Calculated properties

compound  space group  case  theory  remark  result
non-crystalline Ga-Zn oxide of metal composition Ga:Zn = 1:1  -  O atom (neighbours Ga at 1.81 Å (which has 4 O), Zn at 1.90 Å (4 O), Zn at 1.99 Å (4 O)), melt-quench model no. 6, without defects  HSE06 ΔSCF on r²SCAN geometries  not checked against measurements; a learned potential made the glass  XPS chemical shift ΔEb of the O 1s level relative to its mean in the defect-free film -0.14 eV
parallel-plate capacitor of wurtzite-type Ga0.67Sc0.33N(0001) with both Ag(111) plates grounded  -  8 cation layers thick, ordered alloy with minority cations in zigzag chains, fcc Ag strained to match the film, abrupt interfaces, single domain  PBEsol on r²SCAN+rVV10 geometries  the same calculation in HSE06 missed its lab check  Schottky barrier for electrons ΦBn (P away from the contact) 2.10 eV; electron barrier height for polarization directed toward the interface 1.39 eV; Schottky barrier for holes ΦBp (P away from the contact) 0.90 eV; φBp at the interface where P points from the film into the electrode 1.61 eV
amorphous Ga-Zn oxide (Ga:Zn = 2:1)  -  O atom (bonded to 3 Ga; 1.72 Å from the defect) at interstitial H (charge +1; as a hydroxyl; nearest metals Ga at 2.4 Å, Ga at 2.5 Å, Zn at 2.5 Å, Ga at 2.6 Å and Ga at 3.4 Å)  DFT (r2SCAN)  such values missed their lab check; a learned potential made the glass; includes a lasting rearrangement of the glass  ¹⁷O quadrupolar coupling constant C_Q -4.99 MHz; asymmetry parameter of the nuclear quadrupole interaction 0.80
Al1 In1 P2  #115  Cr(Al) defect  hybrid DFT (HSE06)  a charge may not be stable; this method missed its lab check  lower limit of the stable charge states -2 e
amorphous In-Ga oxide (In:Ga = 1:1)  -  Ga atom (bonded to 5 O; 3.72 Å from the defect) at an O vacancy holding two H (charge +2; as one H on metal and a hydroxyl; the missing O was bonded to 2 In and 2 Ga; nearest metals Ga at 2.0 Å, In at 2.3 Å, Ga at 2.3 Å, In at 3.0 Å and In at 3.3 Å)  DFT (r2SCAN)  such values missed their lab check; a learned potential made the glass; the sign means little, as η is near 1  C_Q(⁷¹Ga) -6.6 MHz; asymmetry parameter of the nuclear quadrupole interaction 0.91
clean monoclinic HfO2(001) slab  -  surface Hf atom (bonded to 5 O, and to O of the adsorbate; 0.9 Å below the adsorbate-free surface's top heavy atom) beside intact adsorbed hexafluoroacetylacetone (enol), coverage = 0.95/nm2  HSE06 ΔSCF on r²SCAN+rVV10 geometries  its lab check passed, but had no case like this; the surface is metastable, as it has a lower form; at best metastable, as a reacted form is lower; a bond of the surface opens; less sure for a transition metal in a compound  ΔBE(Hf 4f7/2) vs. the substrate peak 0.15 eV
IGZO  #10  Li(Zn)-Si(Ga) pair, no cation disorder, net spin moment per supercell 1 μB in charge state +1 and 0 μB in charge state 0  HISS + one-dimensional multiphonon theory with HSE06 coupling  other routes probably dominate; such values missed their lab check badly, and real capture can be far faster  electron trapping cross-section at room temperature, direct multiphonon mechanism, trap charge +1 before capture 1.4e-21 cm²
gas-phase dissociative ionization e⁻ + Te(NH2)(NEt2) → Te(NH2) + NEt2⁺ (rearranged) + 2 e⁻  -  -  CCSD(T)//ωB97X-D3(BJ)  not checked against measurements  reaction threshold energy from thermochemistry at 0 K 7.02 eV
otherwise H-saturated 4H-SiC(0001)  -  reaction H(g) + SiH2Cl* → SiH2* + HCl(g) (abstraction by a radical) at a surface Si atom, neighbouring Si atom carrying H, lateral cell area 0.98 nm²  transition-state theory on HSE06-D3(BJ)//r²SCAN+rVV10  r2SCAN+rVV10 missed its lab check on barriers  log₁₀ of the rate of crossing the barrier from the gas, per free site, in s⁻¹, at p = 1 Torr and T = 1100 °C 4.0; log₁₀ of the rate of crossing the barrier from the gas, per free site, in s⁻¹, at p = 1 Torr and T = 1350 °C 4.3; log₁₀ of the rate of crossing the barrier from the gas, per free site, in s⁻¹, at p = 1 Torr and T = 1600 °C 4.5
amorphous In-Ga oxide (In:Ga = 1:5)  -  O atom (bonded to 3 Ga; to 4 Ga without the defect; 2.92 Å from the defect) at an O vacancy (charge 0; the missing O was bonded to 3 Ga; nearest metals Ga at 1.4 Å, Ga at 1.7 Å, Ga at 2.1 Å, Ga at 3.1 Å and Ga at 3.6 Å)  LAK on r²SCAN geometries  such values missed their lab check; a learned potential made the glass  ¹⁷O quadrupolar coupling constant C_Q 5.08 MHz
hexagonal gallium nitride  -  Cd(Ga)-Sc(Ga) pair, charge 0, spin 1/2, about Cs symmetry, nucleus: Ga with 4 N at 1.89 to 1.96 Å, 3.92 Å from the atom with the most spin, mean of 2 alike  r²SCAN on HSE06 geometries  -  ⁶⁹Ga quadrupolar coupling constant CQ -8.56 MHz; local spin population from Voronoi analysis -0.001 electrons
HZO  #7  Al(Zr)-C(O) pair, polar orthorhombic phase, Hf and Zr in alternate (001) planes, charge +3, at a 3-fold site of O, C1 symmetry, local vibrational mode: the 3rd highest of 3  DFT (r2SCAN)  its lab check passed, but had no case like this; may lie within the host's longitudinal optical band  harmonic vibrational frequency 807 1/cm; harmonic frequency with ¹³C substituted for ¹²C at the defect C atom 802 1/cm
ferroelectric lithium niobate  #161  Fe(Nb) defect  DD-RSH-CAM  this charge state isn't settled  minimum Fe–O interatomic distance in charge state -2 1.94 angstrom; Fe displacement from the ideal lattice site, charge state -2 0.03 angstrom; minimum Fe–O interatomic distance in charge state -3 2.03 angstrom; Fe displacement from the ideal lattice site, charge state -3 0.09 angstrom; minimum Fe–O interatomic distance in charge state -5 2.01 angstrom; Fe displacement from the ideal lattice site, charge state -5 0.09 angstrom
F solute at the Σ5(310)[001] STGB in bcc Ta  -  1.04 nm² per solute atom  DFT-PBEsol  the same calculation in r2SCAN missed its lab check  E_seg at the most stable segregation site, relative to an interstitial site in bulk Ta (negative if bound) -1.17 eV
clean (0001)-oriented ruthenium surface  -  one impact of a neutral 35 eV Ar atom, at normal incidence, aiming point 0.1 Å from the highest Ru atom, line of incidence 0.10 Å from surface Ru and 1.48 Å from Ru at a depth of 2.0 Å, substrate at 0 K, depths relative to the highest substrate atom, positive into the substrate  r²SCAN molecular dynamics  one trajectory, not a mean  PE gain (t = 34.6 fs) 6.55 eV; PE gain (t = 44.6 fs) 13.45 eV; PE gain (t = 54.3 fs) 10.09 eV; PE gain (t = 63.9 fs) 10.79 eV; PE gain (t = 104.9 fs) 19.32 eV; PE gain (t = 649.8 fs) 8.70 eV
reaction Co(cyclo[C(CHCH3)CHCHCHCH])(EtCp)* → Co(EtCp)* + cyclo[C(CHCH3)CHCHCHCH]* on Co/Si-terminated CoSi2(110)  -  -  RPBE//rev-vdW-DF2  -  ETS − EIS, with the adsorbed reactant as initial state 0.46 eV
antipolar orthorhombic (Pbca) ZrO2 with Er on 6.25% of the cation sites and compensating vacancies on 1.56% of the O sites  -  clamped to the polar phase's (111) plane at -2% biaxial strain, in its own lowest orientation, one quasi-random Zr30Er2O63 cell  r²SCAN+rVV10  -  unit-cell volume per cation site 33.27 Å³; mean in-plane stress (tensile positive) -7.6 GPa
rutile titanium dioxide  #136  F(O)-V(Ti) pair, charge -3, atom: Ti with 5 O at 1.78 to 2.10 Å and 1 F at 1.95 Å, 1.9 Å from the defect  PBEsol ΔSCF on r²SCAN geometries  such values missed their lab check, which had only other elements  binding-energy shift of the Ti 2p photoemission peak from its position in the defect-free material -0.09 eV
tantalum disilicide  #180  decohesion between adjacent (0001) planes, C40 phase, cleavage at an interlayer spacing of 2.19 Å, mixed Ta/Si termination on both faces  DFT (r2SCAN)  -  traction at a rigid opening displacement of 0.15 Å 22.0 GPa; traction at a rigid opening displacement of 0.3 Å 34.0 GPa; traction at a rigid opening displacement of 0.45 Å 38.8 GPa; traction at a rigid opening displacement of 0.54 Å 39.4 GPa; traction at a rigid opening displacement of 0.6 Å 39.2 GPa; traction at a rigid opening displacement of 0.8 Å 36.3 GPa
the gas-phase ligand exchange Ta(C2H5)(CH3)3Cl + Zn(C2H5)2 → Ta(C2H5)2(CH3)3 + Zn(C2H5)Cl  -  -  PBE0-D3(BJ)//ωB97X-D3(BJ)  not checked against measurements  enthalpy change of the reaction at 298 K 23.6 kJ mol⁻¹
gallium arsenide  #216  Zn interstitial at the Ga core of the perfect 60° dislocation, Burgers vector 1/2⟨110⟩, line along ⟨110⟩, glide plane (111), core structure: glide set, with a 5/7 ring and a single period, one defect per 16.0 Å of line  HSE06 on r²SCAN geometries  not checked against measurements  most stable charge state at the dislocation core with the Fermi level at mid-gap 0.00 e; ground-state charge of the defect in bulk material away from the dislocation, EF at the middle of the band gap 2 e; core-site defect level (0/-2) above bulk Ev 0.77 eV; charge transition level ε(+2/0) in the bulk, relative to the VBM 0.78 eV
Br-covered Ni(111) (1.2 Br atoms per nm² on the terrace)  -  etch step *Ni + *Br → NiBr(g) (the Ni is an adatom, and takes Br from the terrace), surface unit cell of 0.83 nm²  transition-state theory on r²SCAN+rVV10  not checked against measurements; the products lie above the transition state  log10[k(25 °C)/s⁻¹] for crossing the barrier 9.6; log10[k(250 °C)/s⁻¹] for crossing the barrier 11.0; log10[k(600 °C)/s⁻¹] for crossing the barrier 11.8
the gas-phase dissociative ionization e⁻ + MoF5(hmds) → MoF4(hmds)⁺ + F + 2 e⁻  -  hmds: bis(trimethylsilyl)amido  PBE0-D3(BJ)//ωB97X-D3(BJ)  not checked against measurements  reaction threshold energy from thermochemistry at 0 K 10.68 eV
amorphous indium gallium zinc oxide with an atomic ratio of In:Ga:Zn = 5:1:6  -  In atom (bonded to 5 O; 3.44 Å from the defect) at an O vacancy with one H 2.1 Å away (charge -1; as H on metal; the missing O was bonded to 2 In and 2 Zn; the metals nearest to the vacant site are In at 1.4 Å, Zn at 2.2 Å, Zn at 2.6 Å, Zn at 2.7 Å and In at 2.7 Å)  HSE06 on r²SCAN geometries  such values missed their lab check, which had only other elements; a learned potential made the glass; the structure isn't a minimum in HSE06; it may ionize in a larger cell; metals trap two of the electrons, and in HSE06 such forms are almost never as stable as charge +1  ¹¹⁵In quadrupole coupling C_Q (eQV_zz/h) 135 MHz